Calculated properties

crystal  space group  case  theory  result
LiHS  Ama2  -  HSE06  calculated band gap 4.57 eV
Th₃InC  Pm-3m, no. 221  -  PBEsol  density 10.76 g/cc; total density of states (TDOS) at E_F 0.89 per eV per atom
RbSrRh4As4  Cmmm  -  r2SCAN, from the optical spectrum  intraband plasma frequency 3.46 eV
Li3Pd2Pt  P-6m2  -  rev-vdW-DF2  net magnetic moment μ 0.00 μB/atom
Sn₆SiO₈  F-43m, no. 216  -  HSE06  net magnetic moment μ 0.00 μB/atom
NbCoB  Pnma, no. 62  -  r2SCAN  E_form -0.52 eV atom⁻¹
NaPt2S3  R-3m  -  r2SCAN, of the electrons alone, at long wavelengths  double refraction 1.118; RI 2.973
tetragonal TlInSe₂  I4/mcm, no. 140  temperature: 600, doping: 19  a relaxation time of 10 fs in r2SCAN with spin-orbit coupling  (S²σ)_max for electron doping (CRTA, τ = 10 fs, T = 600 K) 12.1 μW/(cm K²); maximum p-type power factor at 600 K (τ = 10 fs) 9.2 μW/(cm K²)
Hg₄ZrCl₅  Cmmm, no. 65  wavelength: 633, thickness: 10  r2SCAN+rVV10  b* (yellowness/blueness) 13; CIE 1976 a,b chroma 14; integrated solar absorptance A_sol of an optically flat surface 59 %; visible light transmittance of a film 10 nm thick 81 %; hyperbolic window width ΔE 2.48 eV; 633 nm reflectivity contrast between light polarizations 73 points
chalcopyrite BeSiAs₂  -  -  HSE06  volume per atom 18.9 Å³ per atom
Tl2HfSnSe4  C2/c  -  r2SCAN+rVV10  CBM effective mass 0.30 m0
RbCuSc₂Se₄  Cmcm, no. 63  -  HSE06  calculated lowest direct bandgap 1.70 eV